1. Nb3In in Pm-3n, no. 223, Li substitutional on In, 1 of 8 replaced: hybrid DFT (HSE06) energy of substitution 1.9 eV
2. ZrNi2Al5 in C2/m, no. 12, Hf substitutional on Zr, 1 of 4 replaced: DFT (r2SCAN) (remark: doubtful) density of states within about 0.4 eV of the Fermi energy 0.284 states/eV per atom
3. ZrSnSe2S2 in P-4, no. 81: DFT (r2SCAN) theoretical largest gap near E_F 1.377 eV, theoretical occupied-unoccupied gap 1.377 eV
4. NbMo6 in R-3, no. 148, (10-10) face, 6.8 Å slab: DFT (r2SCAN) density of states within about 0.2 eV of the Fermi energy 0.980 states/eV per atom
5. Mg2Cd2AsSe2I in P1, no. 1: HLE17 effective mass of electrons 0.20 m_e
6. Y2CoPtC in P4/mmm, no. 123, Zn substitutional on Co, 1 of 6 replaced: optB86b-vdW density of states within about 0.4 eV of the Fermi energy 0.506 states/eV per atom
7. Mg4ZnCdO6 in Pm: DFT (PBEsol) static ε_r 15
8. Mo2CrIr5 in Amm2, no. 38, neutral C in an interstitial position, periodic cell with 32 atoms: DFT (r2SCAN) maximum change in position of a host atom 0.162 Å
9. Sr2AuN in R3m: PET-OMat-S (machine-learned potential) bulk modulus B 42 GPa
10. AlB2 in P6/mmm, no. 191: DFT (PBEsol) V/N 8 Å^3/atom
11. AsP3 in Cm, no. 8: HSEsol theoretical largest gap near E_F 0.356 eV, theoretical occupied-unoccupied gap 0.356 eV
12. CuSn2As3 in Cc, no. 9, (010) face, 6.2 Å slab: DFT (r2SCAN) mean NN distance 2.437 Å, distance between the top and bottom atomic planes of the slab 4.663 Å, minimum interatomic distance 2.337 Å
13. Sc2RuPd in P4/mmm, no. 123, (110) face, 9.1 Å slab: LDA (VWN) theoretical bandgap 0.0 eV
14. TaMoSi in Pnma, (100) surface, 10.2 Å film: DFT (r2SCAN) surface energy 3.1 J/m^2
15. Ba2Ga3Si in P-6m2: SCAN+rVV10 density of states within about 0.4 eV of the Fermi energy 0.527 states/eV per atom
16. ThIrBi in F-43m, no. 216, (110) face, 9.6 Å slab: r2SCAN+SOC surface energy 1.1 J/m^2